Calculated properties

Q: What does ωB97M-V without VV10//ωB97X-D3(BJ) give for gaseous ZnCl2(C2H4) (name: dichloro(ethylene)zinc)?
A: The dipole moment is 3.78 D.

Task: estimate the scalar-relativistic r²SCAN result for the Ag–Ba pair (neutral atoms, isolated) (lowest electronic state located, positive if the negative end points away from Ba).
Answer: dipole moment (2.4 Å apart) 2.60 D and dipole moment (2.6 Å apart) 2.97 D

Q: What does ωB97M-V without VV10//ωB97X-D3(BJ) give for gaseous Hf(NMe2)3(OEt) (name: tris(dimethylamido)(ethoxo)hafnium)?
A: The dipole moment is 0.56 D.

Q: What does ωB97M-V without VV10//ωB97X-D3(BJ) give for gaseous InMe(OSiH3) (name: methyl(siloxo)indium)?
A: The dipole moment is 3.12 D.

Q: What does PBE0-D3(BJ) give for gaseous AlMeCl2(NH3)?
A: The dipole moment is 5.97 D, the HOMO energy is -7.96 eV, the theoretical HOMO-LUMO gap is 6.89 eV, the zero-point energy is 205.2 kJ/mol, the standard entropy at 298 K is 389 J/(mol K) and the harmonic wavenumber of the strongest infrared band is 1272 cm-1.

Q: What does ωB97X-D3(BJ) give for gaseous Ru(Si(OH)3)2(C6H6)?
A: The dipole moment is 1.91 D.

Q: What does ωB97M-V without VV10//ωB97X-D3(BJ) give for gaseous Ti(SMe)4 (name: tetrakis(methanethiolato)titanium)?
A: The dipole moment is 0.82 D.

Task: estimate the ωB97M-V without VV10//ωB97X-D3(BJ) result for gaseous Pd(O2CH)2 (name: bis(formato)palladium).
Answer: dipole moment 0.00 D

Task: estimate the PBE0-D3(BJ) result for gaseous NiCl2(tmeda) (tmeda: tetramethylethylenediamine).
Answer: dipole moment 7.78 D, HOMO energy -6.90 eV, theoretical HOMO-LUMO gap 5.13 eV, zero-point energy 604.5 kJ/mol, standard entropy at 298 K 502 J/(mol K) and harmonic wavenumber of the strongest infrared band 3021 cm-1

Task: estimate the PBE0-D3(BJ) result for gaseous GaH(NMe2)2.
Answer: dipole moment 0.51 D, HOMO energy -5.77 eV, theoretical HOMO-LUMO gap 5.46 eV, zero-point energy 448.6 kJ/mol, standard entropy at 298 K 423 J/(mol K) and harmonic wavenumber of the strongest infrared band 2969 cm-1

Q: What does scalar-relativistic r²SCAN give for the As–Ru pair (neutral atoms, isolated) (lowest electronic state located, positive if the negative end points away from Ru)?
A: The dipole moment (1.3 Å apart) is -1.34 D, the dipole moment (1.4 Å apart) is -0.64 D, the dipole moment (1.5 Å apart) is -0.11 D, the dipole moment (1.6 Å apart) is 0.31 D, the dipole moment (1.8 Å apart) is 0.41 D and the dipole moment (2 Å apart) is 1.85 D.

Task: estimate the ωB97M-V without VV10//ωB97X-D3(BJ) result for gaseous NiOI (name: iodooxonickel).
Answer: dipole moment 0.45 D

Q: What does scalar-relativistic r²SCAN give for an isolated pair of neutral Co and Xe atoms (lowest electronic state found, positive if the Xe end is positive)?
A: The dipole moment (0.3 Å apart) is -0.95 D, the dipole moment (0.35 Å apart) is 1.94 D, the dipole moment (0.4 Å apart) is -0.72 D, the dipole moment (0.45 Å apart) is -0.18 D, the dipole moment (0.5 Å apart) is -0.58 D and the dipole moment (0.6 Å apart) is -0.23 D.

Q: What does PBE0-D3(BJ) give for gaseous Te(SH)2?
A: The dipole moment is 0.48 D, the HOMO energy is -6.77 eV, the theoretical HOMO-LUMO gap is 4.97 eV, the zero-point energy is 50.2 kJ/mol, the standard entropy at 298 K is 324 J/(mol K) and the harmonic wavenumber of the strongest infrared band is 351 cm-1.

Task: estimate the ωB97X-D3(BJ) result for gaseous Co(CH3)Cl.
Answer: dipole moment 2.56 D

Q: What does scalar-relativistic r²SCAN give for the Ar–Mo pair (neutral atoms, isolated) (lowest electronic state located, positive if the negative end points away from Mo)?
A: The dipole moment (3.25 Å apart) is -0.82 D and the dipole moment (3.5 Å apart) is -0.51 D.

Task: estimate the PBE0-D3(BJ) result for gaseous AlH2(SiMe3).
Answer: dipole moment 1.16 D, HOMO energy -6.78 eV, theoretical HOMO-LUMO gap 4.95 eV, zero-point energy 324.9 kJ/mol, standard entropy at 298 K 407 J/(mol K) and harmonic wavenumber of the strongest infrared band 1876 cm-1

Q: What does PBE0-D3(BJ) give for gaseous SiHMe(OEt)2?
A: The dipole moment is 1.00 D, the HOMO energy is -7.96 eV, the theoretical HOMO-LUMO gap is 7.80 eV, the zero-point energy is 493.8 kJ/mol, the standard entropy at 298 K is 449 J/(mol K) and the harmonic wavenumber of the strongest infrared band is 1147 cm-1.

Q: What does scalar-relativistic r²SCAN give for the C–In pair (neutral atoms, isolated) (lowest electronic state located, positive if the negative end points away from In)?
A: The dipole moment (0.15 Å apart) is 0.23 D, the dipole moment (0.2 Å apart) is -0.60 D, the dipole moment (0.25 Å apart) is -0.42 D, the dipole moment (0.3 Å apart) is 1.23 D, the dipole moment (0.35 Å apart) is 0.80 D and the dipole moment (0.4 Å apart) is 0.20 D.

Q: What does PBE0-D3(BJ) give for gaseous SeH(SH)?
A: The dipole moment is 1.00 D, the HOMO energy is -7.20 eV, the theoretical HOMO-LUMO gap is 5.70 eV, the zero-point energy is 45.0 kJ/mol, the standard entropy at 298 K is 277 J/(mol K) and the harmonic wavenumber of the strongest infrared band is 2384 cm-1.

Q: What does PBE0-D3(BJ) give for gaseous Mn(dmamp)2 (dmamp: 1-dimethylamino-2-methyl-2-propoxo)?
A: The dipole moment is 3.81 D, the HOMO energy is -4.90 eV, the theoretical HOMO-LUMO gap is 4.53 eV, the zero-point energy is 1047.8 kJ/mol, the standard entropy at 298 K is 639 J/(mol K) and the harmonic wavenumber of the strongest infrared band is 3002 cm-1.

Q: What does ωB97M-V without VV10//ωB97X-D3(BJ) give for gaseous Ga(tBu) (name: (tert-butyl)gallium)?
A: The dipole moment is 0.29 D.

Task: estimate the scalar-relativistic r²SCAN result for the H–Al pair (neutral atoms, isolated) (lowest electronic state located, positive if the negative end points away from Al).
Answer: dipole moment (0.6 Å apart) -1.95 D, dipole moment (0.7 Å apart) -2.13 D, dipole moment (0.8 Å apart) -2.17 D, dipole moment (0.9 Å apart) -2.10 D, dipole moment (1 Å apart) -1.97 D and dipole moment (1.1 Å apart) -1.77 D

Q: What does ωB97M-V without VV10//ωB97X-D3(BJ) give for gaseous NbO (name: niobium monoxide)?
A: The dipole moment is 3.70 D.